Computed values

We ran HSE06 on V5Mo3 in P4/mmm, No. 123 and found that its heat of formation is -0.10 eV atom⁻¹.

When CdHg2Te2Se in Cmc21, No. 36 is calculated with optB88-vdW (remark: doubtful: it includes the strain energy of another functional's geometry), the heat of formation is -0.20 eV atom⁻¹.

We ran vdW-DF2 on CaIn2S3O in Cm and found that its heat of formation is -1.35 eV atom⁻¹.

When CdHg2Zn3S6 in P3m1, No. 156 is calculated with vdW-DF-cx, the heat of formation is -0.66 eV atom⁻¹.

We ran LAK on Mg2Zn2S3Te in R3m, No. 160 (remark: doubtful: it includes the strain energy of another functional's geometry) and found that its heat of formation is -1.13 eV atom⁻¹.

When BaZn3Ga in I4mm is calculated with OFR2, the heat of formation is -0.29 eV atom⁻¹.

We ran r2SCAN on CeAu2In in Fm-3m, No. 225 and found that its heat of formation is -0.73 eV atom⁻¹.

We ran MACE-MPA-0 (machine-learned potential) on MgAg2PbSe4 in I-42m, No. 121 and found that its heat of formation is -0.40 eV atom⁻¹.